compound  system  theory  remark  standard deviation of the full EPR spectrum due to In, Ga and H hyperfine splittings [mT]  rms width of the whole ESR spectrum from In, Ga and H hyperfine coupling with the dominant nucleus omitted [mT]  PR_spin (fraction of cell, ≈170 atoms)
underdense amorphous InGaZnO4 of density 4.75 g/cm³  O vacancy (charge +1; the missing O was bonded to 1 In, 1 Ga and 2 Zn; nearest metals Ga at 2.0 Å, In at 2.1 Å, Zn at 2.7 Å, Zn at 2.8 Å and In at 3.3 Å)  LAK on r2SCAN geometries  not checked against measurements; a learned potential made the glass; this form is never the stable one in HSE06  371.2  73.4  0.055
a-InGaZnO (In:Ga:Zn = 1:2:1)  O vacancy with one H 3.4 Å away (charge 0; as H on metal; the missing O was bonded to 1 In, 2 Ga and 1 Zn; the metals nearest to the vacant site are In at 1.8 Å, Zn at 2.0 Å, Ga at 2.5 Å, Ga at 3.2 Å and Ga at 3.3 Å)  LAK on r2SCAN geometries  not checked against measurements; a learned potential made the glass; this form is never the stable one in HSE06  533.9  4.9  0.030